GGA-PBEsol predicts that a neutral Li interstitial in Y6ScGaN8 (P2/m) (32-atom cell, from the pure elements) (remark: doubtful: a reported test of magnetic order or of stability may not show what is said of it) has a formation energy of 0.47 eV.
PET-OMat-S (machine-learned potential) predicts that a neutral Pt-on-Fe antisite in Sc2FePt (Fm-3m) (32-atom cell, from the pure elements) has a formation energy of -2.27 eV.
LDA predicts that a neutral Ar interstitial in TlGaO2 (Ima2) (32-atom cell, from the pure elements) (remark: doubtful: it includes the strain energy of another functional's geometry) has a formation energy of 2.83 eV.
r²SCAN predicts that a neutral Co interstitial in BaCoS2O8 (C2/m) (36-atom cell, from the pure elements) has a formation energy of 3.18 eV.
MACE-MPA-0 (machine-learned potential) predicts that a neutral Y vacancy (next to 3 S and 3 Se) in Y8CSe3S4 (R-3m) (32-atom cell, from the pure elements) has a formation energy of 1.15 eV.
GGA-PBEsol gives a neutral Ga vacancy (next to 1 N) in Ga3NAs2 (C2221) (24-atom cell, from the pure elements) (remark: doubtful: it relaxed to a cell whose proportions differ from the given one's by over 8%) a formation energy of 2.41 eV.
r²SCAN+SOC predicts that a neutral vacancy on the S sublattice in Sn4S3Se4Te (R3m) (24-atom cell, from the pure elements) (remark: doubtful: it includes the strain energy of another functional's geometry) has a formation energy of 1.56 eV.
r²SCAN predicts that a neutral vacancy on the Cr sublattice in BaCuCrAs2 (I-4m2) (25-atom cell, from the pure elements) has a formation energy of 1.26 eV.
PET-OMat-S (machine-learned potential) predicts that a neutral Ti-on-K antisite defect (site 1 of 2) in K2TiWN4 (I-4) (40-atom cell, from the pure elements) has a formation energy of 3.01 eV.
GGA-PBEsol gives a neutral vacancy on the Hf sublattice in HfRu2FeC (P4/mmm) (30-atom cell, from the pure elements) a formation energy of 5.42 eV.
LDA gives neutral interstitial Sn in CdSnSe2 (P-1) (24-atom cell, from the pure elements) (remark: doubtful: it includes the strain energy of another functional's geometry) a formation energy of 1.52 eV.
LDA gives a neutral vacancy on the Cd sublattice (site 2 of 2) in Cd2HgS3 (P3m1) (24-atom cell, from the pure elements) (remark: doubtful: it includes the strain energy of another functional's geometry) a formation energy of 4.01 eV.
r²SCAN gives a neutral vacancy on the As sublattice in ZrRhAs (F-43m) (24-atom cell, from the pure elements) a formation energy of 4.89 eV.
WC predicts that neutral interstitial Li in LiVO2 (I4_1/amd) (32-atom cell, from the pure elements) (remark: doubtful: it includes the strain energy of another functional's geometry) has a formation energy of 1.60 eV.
GGA-PBEsol predicts that a neutral Na vacancy in NaIrS2 (P-3m1) (36-atom cell, from the pure elements) has a formation energy of 1.82 eV.
GGA-PBEsol gives a neutral Ac interstitial in Ac4CoCl5 (C2/m) (30-atom cell, from the pure elements) a formation energy of 1.38 eV.